Ir2PbGe [Pmc21]; SCAN; N(E) within ~0.4 eV of EF 0.502 states/eV per atom
LaY2Ga6 [P-31m, #162]; DFT (LDA); N(E) within ~0.4 eV of EF 0.470 states/eV per atom
Ni5Al [Cmmm], Pt substituting for Ni (site 2 of 3), 1 in 30; DFT-PBEsol; N(E) within ~0.4 eV of EF 1.215 states/eV per atom; DOS spin polarization near EF -24.01 %; net μ_spin per cell 7.111 μB; largest local magnetic moment (spin contribution) 0.292 μB
V6Ga2C [I4/mmm, #139], neutral antisite vanadium on the Ga sublattice, supercell size: 36 atoms; DFT (LDA) (remark: doubtful: the average over energy may be far from the value at the Fermi level itself, and can even change the other way); N(E) within ~0.4 eV of EF 0.842 states/eV per atom
Hf4C3O [Cmmm]; DFT-r2SCAN; N(E) within ~0.4 eV of EF 0.216 states/eV per atom
AsS2 [P-3m1, #164]; HSE06+D3(BJ); N(E) within ~0.4 eV of EF 0.363 states/eV per atom
NbIr [P4/mmm], Lu substituting for Nb, 25% Lu; BLYP; N(E) within ~0.4 eV of EF 0.980 states/eV per atom
WRh3 [P63/mmc, #194], Ni_W center, 1-in-6 replacement; DFT-HSE06; N(E) within ~0.4 eV of EF 0.529 states/eV per atom; DOS spin polarization near EF 3.22 %; net μ_spin per cell 1.988 μB; largest local magnetic moment (spin contribution) 1.537 μB
In2Te3 [C2/m, #12]; r2SCAN+D3(BJ); N(E) within ~0.4 eV of EF 0.309 states/eV per atom
Y4GeBiSe2 [P2/m, #10], neutral C_i center, supercell size: 32 atoms; mBEEF; N(E) within ~0.4 eV of EF 0.281 states/eV per atom
Ca2ScPt4Si3 [C222], neutral Si vacancy (8-fold site), 30-atom cell; DFT-PBEsol; N(E) within ~0.4 eV of EF 0.568 states/eV per atom
ordered Hf0.5Zr0.5Cr2 [F-43m, #216], Mo_Cr center, 1-in-16 replacement; vdW-DF; N(E) within ~0.4 eV of EF 0.817 states/eV per atom
Sc4Ru7Ge6 [Im-3m, #229], Si_Ge center, 1-in-12 replacement; r2SCAN+SOC; N(E) within ~0.4 eV of EF 0.704 states/eV per atom
VSe2 [Cmce]; rVV10; N(E) within ~0.4 eV of EF 0.438 states/eV per atom; DOS spin polarization near EF -34.41 %; largest local magnetic moment (spin contribution) 0.921 μB
Mg3ZrIr4 [P4/mmm, #123]; r2SCAN+SOC; N(E) within ~0.4 eV of EF 0.404 states/eV per atom
ordered Si0.5Ge8.5C [Cm, #8], small pair separation; DFT-PBEsol; N(E) within ~0.4 eV of EF 0.097 states/eV per atom; pair interaction energy E_int (negative values indicate attraction) 0.356 eV
Hf3Zr2TaN6 [P3m1, #156]; DFT-HSE06; N(E) within ~0.4 eV of EF 0.226 states/eV per atom
Ag7Al3 [P-1, #2], Pb_Al center (next to 12 Ag), 1-in-9 replacement; DFT (LDA); N(E) within ~0.4 eV of EF 0.273 states/eV per atom
La6PtSe3S2 [P-1, #2], neutral C_i center, supercell size: 36 atoms; MS-PBEl; N(E) within ~0.4 eV of EF 0.536 states/eV per atom
Sr3PdP4 [Immm, #71], Ca_Sr center (8-fold site), 1-in-12 replacement; DFT-r2SCAN; N(E) within ~0.4 eV of EF 0.258 states/eV per atom
Y3Au2Al3 [P31m, #157], Ni_Au center, 1-in-6 replacement; DFT (LDA); N(E) within ~0.4 eV of EF 0.660 states/eV per atom
Zr2AuC [P21/m, #11], neutral v_Au center, supercell size: 32 atoms; DFT-r2SCAN; N(E) within ~0.4 eV of EF 0.548 states/eV per atom
Ti3VAl2C2 [P-3m1, #164], P_C center (site 3 of 3), with 25% phosphorus; WC; N(E) within ~0.4 eV of EF 0.521 states/eV per atom
ordered Ba0.5Sr0.5MgSi [P4mm, #99], P_Si center (site 2 of 2), 1-in-16 replacement; DFT-r2SCAN (remark: doubtful); N(E) within ~0.4 eV of EF 0.201 states/eV per atom
Chevrel-phase YMo6Se8; DFT (LDA); N(E) within ~0.4 eV of EF 0.337 states/eV per atom
Sr3In7Ga4 [P-1, #2], neutral v_In center (4-fold site), supercell size: 28 atoms; r2SCAN+rVV10; N(E) within ~0.4 eV of EF 0.349 states/eV per atom
Ta3AlC [Cmcm, #63]; DFT-r2SCAN; N(E) within ~0.4 eV of EF 0.355 states/eV per atom
TaSn4Se10 [P-3m1, #164], As_Se center (site 2 of 5), 1-in-30 replacement; r2SCAN+rVV10; N(E) within ~0.4 eV of EF 0.247 states/eV per atom
ScZrP2 [P4/mmm]; DFT-HSE06; N(E) within ~0.4 eV of EF 0.262 states/eV per atom
Y3MnAl3Si2 [P-62m, #189], Sc_Y center, 1-in-9 replacement; HISS (remark: not the ground state); N(E) within ~0.4 eV of EF 0.319 states/eV per atom; DOS spin polarization near EF 3.73 %; net μ_spin per cell 11.64 μB; largest local magnetic moment (spin contribution) 4.152 μB
Nb2Fe3Co [R-3m, #166], Au_Co center, 1-in-4 replacement; OFR2; N(E) within ~0.4 eV of EF 1.313 states/eV per atom; DOS spin polarization near EF 0.64 %; net μ_spin per cell 21.67 μB; largest local magnetic moment (spin contribution) 1.928 μB
IrCo2Al3 [P4/mmm]; DFT-PBEsol; N(E) within ~0.4 eV of EF 0.381 states/eV per atom; DOS spin polarization near EF 8.78 %; largest local magnetic moment (spin contribution) 0.136 μB